DFT results

Crystal  Space group  Case  Method  Cleavage energy [J/m2]
1T'-tungsten(IV) telluride  P21/m  2D form, layer count 2  r²SCAN+rVV10  0.36
InS (indium(II) sulfide)  R-3m  2D form, layer count 3  r²SCAN+D3(BJ)-ATM+SOC  0.23
Cr2Ta2O11  R-3m  2D form, layer count 1  PET-OMat-S+D3(BJ) (machine-learned potential)  0.31
HfSbSe4  C2/m  2D form, layer count 1  rVV10  0.39